{"formula": "TaWCr₂N₂", "sg": "#99", "xc": "GGA-PBE", "remark": "doubtful", "ΔHf [eV/atom]": -0.5}